tetragonal LaIr2Ga2 in P4/nmm by HSE06 → density of states N(E) averaged over approximately E_F ± 0.2 eV 0.339 states/eV per atom
C16H10ZnN4O2 in P-1, at 1 GPa by HSE06+D3(BJ) (remark: doubtful: the cell isn't fully relaxed) → volume per atom 9.3 Å3/atom